Simulation summary

[r2SCAN] orthorhombic Ca4TlPb3 in Cmmm, No. 65: volume = 29.2 Å^3/atom
[HSE06, with r2SCAN's spin-orbit correction] orthorhombic BaSn2O5 in Pbam, No. 55, wavelength: 266, thickness: 1000, diameter: 30, bias: 2, gap: HSE06, bands: semilocal: computed bandgap of the photodiode absorber = 3.22 eV
[HSE06] cubic AcAs in Fm-3m, No. 225 (remark: without LO-TO splitting): top zone-centre optical mode = 103 1/cm
[HSE06] orthorhombic TiSiO4 in Cmmm, No. 65: volume = 9.0 Å^3/atom
[r2SCAN+U] tetragonal Sr4Cu2O7 in P4/mbm, No. 127: volume = 14.4 Å^3/atom
[r2SCAN+U] UWO6 in P21: total magnetic moment per atom = 0.00 Bohr magnetons per atom
[HSE06] rhombohedral ordered HgW1.5Mo0.5Se3S in R-3m, No. 166: computed minimum direct band gap = 0.61 eV
[r2SCAN, at 300 K with vibrations] rhombohedral Sc6IrO12 in R-3, No. 148: equilibrium volume at room temperature (r2SCAN + phonons) = 11.43 Å^3/atom
[HSE06] K2UO4 in I4/mmm: computed bandgap = 3.98 eV
[r2SCAN] HfTaCo in P4/mbm, (332) surface, no spin: E_vac − EF = 4.08 eV
[r2SCAN+rVV10] Y2ZrS5 in Pnma: elastic shear modulus = 50 GPa, elastic modulus = 127 GPa
[ensemble Monte Carlo (on r2SCAN's valleys corrected by HSE06)] tetragonal AgInSiSe4 in I-4, No. 82: average electron velocity over the first 50 nm at 100 kV/cm = 2.28 10⁷ cm/s, electron drift velocity vd at E = 100 kV/cm = 0.88 10⁷ cm/s